compound & space group & system & method & WF [eV] \\
\hline
RuCoVSi(1 1 2) slab & P4/nmm, No. 129 & - & r2SCAN & 4.5 \\
Pt5Cd4In8 & Amm2 & (010) surface & r2SCAN & 4.2 \\
SnMn$_3$B(1 1 0) slab & Pm$\bar{3}$m, No. 221 & - & r2SCAN & 3.5 \\
In$_2$Sb$_2$Te$_3$(10$\bar{1}$7) slab & R$\bar{3}$m, No. 166 & - & r2SCAN+rVV10 & 4.9 \\